The band of the bend of CH bonded to two C and Hf (the 4th highest in wavenumber of 4 such; 4 modes per cell) at the reacting site after the step O-H* + Hf(MeCp)2Me(OMe) → O-Hf(MeCp)2Me* + MeOH on low-cristobalite SiO2(101) (single-silanol coverage: 4.9 nm⁻²) (slab model with a cell area of 1.6 nm²) was studied in r2SCAN+rVV10 (remark: such values missed their lab check in r2SCAN+rVV10; the product may have lower forms), where its harmonic wavenumber (intensity-weighted mean) equals 811 cm-1 and its harmonic wavenumber with D in place of H equals 628 cm-1.